Simulation summary

According to PBE with spin-orbit coupling, PdSbPo (space group R3) has a mean spin splitting at the Fermi level in PBE of 102 meV.
At the PBE with spin-orbit coupling level, TaMo2S6 (space group Cm) shows a mean spin splitting at the Fermi level in PBE of 121 meV.